| Compound | Case | Method | Remark | Result |
|---|---|---|---|---|
| amorphous In-Ga-Zn oxide (In:Ga:Zn = 1:3:6) | Zn atom (with a share of the trapped electrons; neighbours O at 1.95, 2.00 and 2.02 Å; nearest metal Zn at 2.62 Å; 1.8 Å from the defect) at an O vacancy (charge 0; the missing O was bonded to 4 Zn; nearest metals Zn at 1.6 Å, Zn at 1.7 Å, Zn at 1.8 Å, Zn at 1.9 Å and Zn at 2.7 Å) | LAK on r2SCAN geometries | such values missed their lab check; a learned potential made the glass | nuclear quadrupole coupling constant C_Q of ⁶⁷Zn 15.1 MHz; EFG asymmetry parameter η 0.61 |
| amorphous InGaZnO4 | Zn atom (bonded to 4 O; 3.71 Å from the defect) at an O vacancy (charge 0; the missing O was bonded to 3 In and 1 Zn; nearest metals In at 1.5 Å, In at 2.0 Å, In at 2.4 Å, Zn at 2.5 Å and Zn at 3.1 Å) | r2SCAN meta-GGA | such values missed their lab check; a learned potential made the glass | nuclear quadrupole coupling constant C_Q of ⁶⁷Zn 21.2 MHz; EFG asymmetry parameter η 0.57 |
| amorphous In-Zn oxide (In:Zn = 1:1) | Zn atom (bonded to 4 O at 1.97 to 2.05 Å), defect-free, quenched sample 1 | r2SCAN meta-GGA | such values missed their lab check; a learned potential made the glass | nuclear quadrupole coupling constant C_Q of ⁶⁷Zn 29.5 MHz; EFG asymmetry parameter η 0.44 |
| amorphous In-Ga-Zn oxide (In:Ga:Zn = 3:1:2) | Zn atom (bonded to 4 O at 1.97 to 2.07 Å), defect-free, quenched sample 4 | HSE06 on r2SCAN geometries | such values missed their lab check; a learned potential made the glass | nuclear quadrupole coupling constant C_Q of ⁶⁷Zn 27.8 MHz |
| amorphous InGaZnO_x (In/Ga/Zn molar ratio 4/2/3) | Zn atom (bonded to 4 O at 1.93 to 2.00 Å), undefected host, quenched structure no. 2 | LAK on r2SCAN geometries | such values missed their lab check; a learned potential made the glass | nuclear quadrupole coupling constant C_Q of ⁶⁷Zn 16.4 MHz |
| In-Zn-O in the amorphous phase (In:Zn at. ratio 5:1) | Zn atom (bonded to 5 O at 1.93 to 2.41 Å), undefected host, quenched structure no. 1 | LAK on r2SCAN geometries | such values missed their lab check; a learned potential made the glass | nuclear quadrupole coupling constant C_Q of ⁶⁷Zn 31.3 MHz |
| amorphous In-Ga-Zn oxide (In:Ga:Zn = 2:1:1) | Zn atom (bonded to 4 O; 3.86 Å from the defect) at an O vacancy holding one H (charge +1; as H on metal; the missing O was bonded to 1 Ga and 2 Zn; nearest metals Ga at 1.9 Å, Zn at 2.0 Å, Zn at 2.8 Å, Zn at 3.0 Å and Zn at 3.3 Å) | HSE06 on r2SCAN geometries | such values missed their lab check; a learned potential made the glass | nuclear quadrupole coupling constant C_Q of ⁶⁷Zn 25.5 MHz |
| amorphous InGaZnO_x (In/Ga/Zn molar ratio 10/1/1) | Zn atom (bonded to 4 O; 3.80 Å from the defect) at interstitial H (charge -1; as a hydroxyl; nearest metals In at 2.5 Å, In at 2.6 Å, In at 2.8 Å, In at 2.8 Å and Zn at 3.4 Å) | r2SCAN meta-GGA | such values missed their lab check; a learned potential made the glass; it may ionize in a larger cell; metals trap two of the electrons, and in HSE06 such forms are almost never as stable as charge +1 | nuclear quadrupole coupling constant C_Q of ⁶⁷Zn -24.1 MHz; EFG asymmetry parameter η 0.83 |